Simulation summary

[at 0 K, r2SCAN+rVV10] NaSbP2S6 (space group P2_1): largest clamped Pockels coefficient r = 12.71 pm/V, clamped n³r in the best direction = 184.8 pm/V, largest clamped n³r over the permittivity along the field = 15.32 pm/V
[at 0 K, r2SCAN+rVV10] K2AgNbO4 (space group Amm2): largest clamped Pockels coefficient r = 61.66 pm/V, largest clamped n³r = 541.0 pm/V, clamped n³r over the permittivity along the field in the best direction = 11.24 pm/V
[at 0 K, r2SCAN] lead hydroxybromide (space group P6_3mc): largest clamped Pockels coefficient r = 19.26 pm/V, largest clamped n³r = 208.5 pm/V, largest clamped n³r over the permittivity along the field = 13.81 pm/V
[at 0 K, the Pockels tensor] Ca(BH4)2 (space group P42/m): largest clamped Pockels coefficient r = 0.00 pm/V, largest clamped n³r over the permittivity along the field = 0.00 pm/V, clamped n³r in the best direction = 0.0 pm/V
[at 0 K, the Pockels tensor] CsZnPO4 (space group Pnma): largest clamped Pockels coefficient r = 0.00 pm/V, largest clamped n³r over the permittivity along the field = 0.00 pm/V, clamped n³r in the best direction = 0.0 pm/V
[at 0 K, r2SCAN+rVV10] NaAlSiTe4 (space group I-4): largest clamped Pockels coefficient r = 3.56 pm/V, largest clamped n³r = 58.1 pm/V, clamped n³r over the permittivity along the field in the best direction = 6.67 pm/V
[at 0 K, the Pockels tensor] potassium metasilicate (space group Cmcm): largest clamped Pockels coefficient r = 0.00 pm/V, largest clamped n³r over the permittivity along the field = 0.00 pm/V, clamped n³r in the best direction = 0.0 pm/V
[at 0 K, r2SCAN] SrReN3 (space group Cc): largest clamped Pockels coefficient r = 6.01 pm/V, largest clamped n³r = 64.4 pm/V, largest clamped n³r over the permittivity along the field = 6.93 pm/V
[at 0 K, r2SCAN] Y2Ti3O9 (space group Cc): largest clamped Pockels coefficient r = 23.08 pm/V, clamped n³r in the best direction = 262.3 pm/V, largest clamped n³r over the permittivity along the field = 6.50 pm/V
[at 0 K, r2SCAN+rVV10] LiAlSnSe4 (space group I-4): largest clamped Pockels coefficient r = 5.31 pm/V, largest clamped n³r = 72.7 pm/V, clamped n³r over the permittivity along the field in the best direction = 8.86 pm/V
[at 0 K, r2SCAN+rVV10] K3SbSe3S (space group R3c): largest clamped Pockels coefficient r = 6.48 pm/V, largest clamped n³r = 57.0 pm/V, clamped n³r over the permittivity along the field in the best direction = 7.93 pm/V
[at 0 K, r2SCAN] LiAl2VN4 (space group Pmn2_1): largest clamped Pockels coefficient r = 2.34 pm/V, clamped n³r in the best direction = 27.3 pm/V, largest clamped n³r over the permittivity along the field = 2.58 pm/V